rVV10 predicts that a freestanding sheet of 2H-WTe2 (3 ML) has an electron affinity of 3.85 eV.